DFT results

With HISS, we obtain for the (11-20) face of Ti3VC3N [No. 160] (6.0 Å film) a work function of 3.64 eV.
Calculations on the (110) surface of TiNb [P4/mmm] (9.7 Å film) with r2SCAN+SOC yield a work function of 4.67 eV.
With r²SCAN, we obtain for a slab cut parallel to the (101) plane of PdRu2Hf3 (about 12 Å thick ({310} on the underlying cubic axes), with Fe for the outermost Ru) (remark: doubtful) a work function of 3.89 eV.
With GGA-PBEsol, we obtain for a slab cut parallel to the (110) plane of VCo (about 10 Å thick, with Cu for the outermost Co) a work function of 4.82 eV.
With GGA-PBEsol, we obtain for the (100) surface of AgCuHgSiS4 [I-4] (11.0 Å film) a work function of 5.46 eV.
With r2SCAN+SOC, we obtain for the (100) face of Pt3W [No. 59] (6.8 Å film) a work function of 5.27 eV.
With r2SCAN+SOC, we obtain for the (11-20) face of BiSnAg [No. 166] (9.0 Å film) a work function of 4.42 eV.
With HSE, we obtain for the (10-10) face of RhTeS2 [No. 166] (10.2 Å film) (remark: doubtful) a work function of 5.10 eV.
Calculations on the (110) face of Rh5Ir3 [No. 123] (3.8 Å film) with HISS yield a work function of 5.38 eV.
Calculations on the (10-10) face of AlIrLu [No. 189] (17.9 Å film) with r²SCAN yield a work function of 3.30 eV.
Calculations on the (0001) face of Pt3SrBa3 [No. 148] (12.0 Å film) with SG4 yield a work function of 1.92 eV.
With vdW-DF3-opt1, we obtain for the (001) face of MnP-type RhSb (12.6 Å film) a work function of 4.75 eV.
With mBEEF, we obtain for the (110) face of Al5Co4Ta [No. 123] (4.0 Å film) a work function of 4.67 eV.
With HSE, we obtain for the (001) face of MoHfGe [No. 62] (16.5 Å film) a work function of 4.39 eV.
Calculations on a slab cut parallel to the (111) plane of TaH2 (about 10 Å thick) with vdW-DF3-opt2 yield a work function of 4.39 eV.
Calculations on the (101) face of WV8 [No. 139] (5.7 Å film) with r²SCAN yield a work function of 3.83 eV.
Calculations on a slab cut parallel to the (100) plane of GaIr2Ta (about 8 Å thick ({110} on the underlying tetragonal axes), with In for the outermost Ga) with HLE17 yield a work function of 5.05 eV.
With r²SCAN, we obtain for a substitutional aluminum impurity at the titanium site (AlTi) in a sheet of Ti3ZrSe8 (1 in 9) a work function of 5.92 eV.
With GGA-PBEsol, we obtain for the (11-20) face of Al3Cu2Rh [No. 164] (8.4 Å film) a work function of 4.71 eV.
Calculations on the (11-20) face of AgAu3 [No. 187] (8.6 Å film) with DFT-LDA yield a work function of 5.07 eV.
With GGA-PBEsol, we obtain for a slab cut parallel to the (001) plane of InAgAu (about 9 Å thick, with Cu for the outermost Au) (remark: doubtful) a work function of 4.36 eV.
With r²SCAN, we obtain for the (001) face of Ru2O5 [No. 12] (9.7 Å film) a work function of 6.51 eV.
Calculations on the (110) face of Ru4NbY3 [No. 123] (9.3 Å film) with GGA-PBEsol yield a work function of 3.82 eV.
Calculations on the (010) surface of BaCaCdAsBi [Cmc21] (9.3 Å film) with GGA-PBEsol yield a work function of 2.34 eV.
With GGA-PBEsol, we obtain for the (100) face of Ni2UAs2 [No. 129] (4.1 Å film) a work function of 4.48 eV.
With DFT-LDA, we obtain for the (110) face of ZnFeTi4 [No. 123] (4.2 Å film) a work function of 3.55 eV.
With vdW-DF-C09, we obtain for a (101) film of MgZr2Au3 (about 12 Å thick ({301} on the underlying tetragonal axes)) a work function of 3.74 eV.
With HSE, we obtain for the (11-20) face of InAg2Au3 [No. 187] (5.9 Å film) (remark: doubtful: the cells may differ in a second way, such as a distortion that only some of them made, so their differences needn't come from the stated change) a work function of 4.52 eV.
With DFT-LDA, we obtain for the (010) face of Cu2GeS2Se [No. 44] (22.4 Å film) a work function of 4.74 eV.
Calculations on the (10-10) face of Bi2Ti6P [No. 189] (6.3 Å film) with GGA-PBEsol yield a work function of 3.96 eV.
With DFT-LDA, we obtain for the (11-20) surface of GaAl5 [P-6m2] (8.5 Å film) a work function of 4.19 eV.
Calculations on the (100) surface of ZrTi3N4 [I4/mmm] (10.8 Å film) with EV93 yield a work function of 2.01 eV.